Ca2ScAg3 [No. 123]
functional: LDA
density of states within about 0.4 eV of the Fermi level: 0.751 states/eV per atom

Y2HfZn3 [No. 12]
functional: HSE06
density of states within about 0.4 eV of the Fermi level: 0.642 states/eV per atom

Hf3ZrTa2Nb2Ge4 [C2]
functional: PBEsol
density of states within about 0.4 eV of the Fermi level: 0.490 states/eV per atom
highest zone-centre vibration of the computed cell: 282.4 cm⁻¹
energy of mixing from Zr2TaNbGe2 and Hf2TaNbGe2 in the Immm structure: 0.289 meV/atom

W3V [Fm-3m]
functional: LDA
density of states within about 0.4 eV of the Fermi level: 0.463 states/eV per atom